First-principles data

1. Cd0.4375Hg0.5625Te/Mg0.5Cd0.5Te interface (substrate: CdTe(001)): HSE06 + SOC CBO (Mg0.5Cd0.5Te − Cd0.4375Hg0.5625Te) 1.143 eV, VBO (Cd0.4375Hg0.5625Te − Mg0.5Cd0.5Te) 0.591 eV, calculated E_g(Cd0.4375Hg0.5625Te) 0.315 eV, calculated E_g(Mg0.5Cd0.5Te) 2.049 eV
2. PbGe0.25Hf0.75O3/PbHfO3 interface (substrate: PbHfO3(001)): a dielectric-dependent hybrid + SOC (remark: this method failed a lab check: barrier for electrons) CBO (PbHfO3 − PbGe0.25Hf0.75O3) 0.222 eV
3. Ge0.8125Si0.1875/Ge interface (substrate: Ge(110)): HSE06 + SOC CBO (Ge − Ge0.8125Si0.1875) 0.040 eV, VBO (Ge0.8125Si0.1875 − Ge) -0.128 eV, calculated E_g(Ge0.8125Si0.1875) 0.804 eV, calculated E_g(Ge) 0.716 eV
4. CdTe/CdTe0.875Se0.125 interface (substrate: CdTe(001)): HSE06 + SOC CBO (CdTe0.875Se0.125 − CdTe) -0.153 eV, VBO (CdTe − CdTe0.875Se0.125) 0.028 eV, calculated E_g(CdTe) 1.266 eV, calculated E_g(CdTe0.875Se0.125) 1.141 eV
5. Ge0.96875Si0.03125/AlP0.4375As0.5625 interface (substrate: GaAs(110)): HSE06 + SOC (remark: this method failed a lab check: barrier for electrons) CBO (AlP0.4375As0.5625 − Ge0.96875Si0.03125) -0.119 eV
6. β-Ga1.5Al0.5O3/β-AlGa0.75In0.25O3 interface (substrate: β-Al1.25Ga0.75O3(001)): a dielectric-dependent hybrid + SOC CBO (β-AlGa0.75In0.25O3 − β-Ga1.5Al0.5O3) 0.053 eV, calculated E_g(β-Ga1.5Al0.5O3) 5.703 eV, calculated E_g(β-AlGa0.75In0.25O3) 5.860 eV
7. Ga0.5625Al0.4375N/Ga0.875Al0.125N interface (substrate: GaN(0001)): HSE06 + SOC CBO (Ga0.875Al0.125N − Ga0.5625Al0.4375N) -0.364 eV, calculated E_g(Ga0.5625Al0.4375N) 4.003 eV, calculated E_g(Ga0.875Al0.125N) 3.466 eV
8. In0.6875Ga0.3125As0.5625P0.4375/In0.3125Al0.25Ga0.4375As interface (substrate: InP(001)): HSE06 + SOC CBO (In0.3125Al0.25Ga0.4375As − In0.6875Ga0.3125As0.5625P0.4375) 0.212 eV, VBO (In0.6875Ga0.3125As0.5625P0.4375 − In0.3125Al0.25Ga0.4375As) -0.082 eV, calculated E_g(In0.6875Ga0.3125As0.5625P0.4375) 0.884 eV, calculated E_g(In0.3125Al0.25Ga0.4375As) 1.014 eV
9. Hg0.125Zn0.375Cd0.5S0.4375Se0.5625/Hg0.1875Mg0.8125S0.75Te0.25 interface (substrate: InP(001)): HSE06 + SOC CBO (Hg0.1875Mg0.8125S0.75Te0.25 − Hg0.125Zn0.375Cd0.5S0.4375Se0.5625) 0.563 eV, VBO (Hg0.125Zn0.375Cd0.5S0.4375Se0.5625 − Hg0.1875Mg0.8125S0.75Te0.25) 0.001 eV, calculated E_g(Hg0.125Zn0.375Cd0.5S0.4375Se0.5625) 1.623 eV, calculated E_g(Hg0.1875Mg0.8125S0.75Te0.25) 2.188 eV
10. In0.0625Al0.3125Ga0.625As0.25P0.75/Ga0.6875In0.3125As interface (substrate: GaAs(110)): HSE06 + SOC CBO (Ga0.6875In0.3125As − In0.0625Al0.3125Ga0.625As0.25P0.75) -0.448 eV, VBO (In0.0625Al0.3125Ga0.625As0.25P0.75 − Ga0.6875In0.3125As) -0.605 eV, calculated E_g(In0.0625Al0.3125Ga0.625As0.25P0.75) 1.954 eV, calculated E_g(Ga0.6875In0.3125As) 0.901 eV
11. ZnTe0.8125Se0.1875/Zn0.8125Cd0.1875S0.125Te0.875 interface (substrate: GaSb(001)): HSE06 + SOC CBO (Zn0.8125Cd0.1875S0.125Te0.875 − ZnTe0.8125Se0.1875) -0.045 eV, VBO (ZnTe0.8125Se0.1875 − Zn0.8125Cd0.1875S0.125Te0.875) -0.007 eV, calculated E_g(ZnTe0.8125Se0.1875) 1.754 eV, calculated E_g(Zn0.8125Cd0.1875S0.125Te0.875) 1.702 eV
12. InSb/In0.5Al0.125Ga0.375Sb interface (substrate: In0.875Ga0.125Sb(001)): HSE06 + SOC CBO (In0.5Al0.125Ga0.375Sb − InSb) 0.021 eV, VBO (InSb − In0.5Al0.125Ga0.375Sb) -0.011 eV, calculated E_g(InSb) 0.103 eV, calculated E_g(In0.5Al0.125Ga0.375Sb) 0.112 eV
13. Ba0.5Pb0.5Ti0.5Ge0.5O3/SrTi0.5Sn0.5O3 interface (substrate: SrTi0.5Sn0.5O3(001)): a dielectric-dependent hybrid + SOC (remark: this method failed a lab check: barrier for electrons) CBO (SrTi0.5Sn0.5O3 − Ba0.5Pb0.5Ti0.5Ge0.5O3) 0.732 eV
14. In0.875Ga0.125As0.5Sb0.5/In0.25Al0.5Ga0.25Sb interface (substrate: In0.1875Al0.8125Sb(001)): HSE06 + SOC CBO (In0.25Al0.5Ga0.25Sb − In0.875Ga0.125As0.5Sb0.5) 0.957 eV, VBO (In0.875Ga0.125As0.5Sb0.5 − In0.25Al0.5Ga0.25Sb) -0.008 eV, calculated E_g(In0.875Ga0.125As0.5Sb0.5) 0.108 eV, calculated E_g(In0.25Al0.5Ga0.25Sb) 1.057 eV
15. Al0.4375In0.5625As/GaAs0.25P0.0625Sb0.6875 interface (substrate: InP(001)): HSE06 + SOC CBO (GaAs0.25P0.0625Sb0.6875 − Al0.4375In0.5625As) 0.159 eV, VBO (Al0.4375In0.5625As − GaAs0.25P0.0625Sb0.6875) -0.779 eV, calculated E_g(Al0.4375In0.5625As) 1.293 eV, calculated E_g(GaAs0.25P0.0625Sb0.6875) 0.673 eV
16. Al0.4375Ga0.5625As0.8125Sb0.1875/In0.3125Al0.125Ga0.5625As interface (substrate: InP(001)): HSE06 + SOC CBO (In0.3125Al0.125Ga0.5625As − Al0.4375Ga0.5625As0.8125Sb0.1875) -0.488 eV, VBO (Al0.4375Ga0.5625As0.8125Sb0.1875 − In0.3125Al0.125Ga0.5625As) 0.045 eV, calculated E_g(Al0.4375Ga0.5625As0.8125Sb0.1875) 1.257 eV, calculated E_g(In0.3125Al0.125Ga0.5625As) 0.814 eV
17. AlP/Ga0.6875Al0.3125As interface (substrate: AlP(001)): HSE06 + SOC CBO (Ga0.6875Al0.3125As − AlP) 0.508 eV, VBO (AlP − Ga0.6875Al0.3125As) -1.140 eV, calculated E_g(AlP) 2.250 eV, calculated E_g(Ga0.6875Al0.3125As) 1.618 eV
18. SrSnO3/Ba0.5Pb0.5Hf0.75Sn0.25O3 interface (substrate: Ba0.5Pb0.5Hf0.75Sn0.25O3(001)): a dielectric-dependent hybrid + SOC (remark: this method failed a lab check: barrier for electrons) CBO (Ba0.5Pb0.5Hf0.75Sn0.25O3 − SrSnO3) 1.392 eV
19. β-AlIn0.5Ga0.5O3/β-Al0.25Ga1.75O3 on β-Ga2O3(−201): a dielectric-dependent hybrid + SOC CBO (β-Al0.25Ga1.75O3 − β-AlIn0.5Ga0.5O3) -0.132 eV, calculated E_g(β-AlIn0.5Ga0.5O3) 5.128 eV, calculated E_g(β-Al0.25Ga1.75O3) 5.247 eV
20. Ga0.375In0.625P/InP interface (substrate: In0.8125Al0.1875P(001)): HSE06 + SOC CBO (InP − Ga0.375In0.625P) -0.133 eV, VBO (Ga0.375In0.625P − InP) 0.019 eV, calculated E_g(Ga0.375In0.625P) 1.520 eV, calculated E_g(InP) 1.405 eV
21. ZnTe/CdSe0.5625S0.4375 interface (substrate: ZnTe(001)): HSE06 + SOC CBO (CdSe0.5625S0.4375 − ZnTe) -1.326 eV, VBO (ZnTe − CdSe0.5625S0.4375) 0.928 eV, calculated E_g(ZnTe) 1.989 eV, calculated E_g(CdSe0.5625S0.4375) 1.591 eV
22. InP0.625As0.375/Al0.0625In0.9375P interface (substrate: InP(001)): HSE06 + SOC CBO (Al0.0625In0.9375P − InP0.625As0.375) 0.255 eV, VBO (InP0.625As0.375 − Al0.0625In0.9375P) 0.273 eV, calculated E_g(InP0.625As0.375) 0.956 eV, calculated E_g(Al0.0625In0.9375P) 1.483 eV
23. AlSb0.75As0.25/InSb0.1875As0.8125 interface (substrate: InAs(001)): HSE06 + SOC CBO (InSb0.1875As0.8125 − AlSb0.75As0.25) -1.166 eV, VBO (AlSb0.75As0.25 − InSb0.1875As0.8125) -0.135 eV, calculated E_g(AlSb0.75As0.25) 1.412 eV, calculated E_g(InSb0.1875As0.8125) 0.112 eV
24. GaAs/Al0.375Ga0.625As0.5P0.5 interface (substrate: GaAs(001)): HSE06 + SOC CBO (Al0.375Ga0.625As0.5P0.5 − GaAs) 0.179 eV, VBO (GaAs − Al0.375Ga0.625As0.5P0.5) 0.374 eV, calculated E_g(GaAs) 1.304 eV, calculated E_g(Al0.375Ga0.625As0.5P0.5) 1.857 eV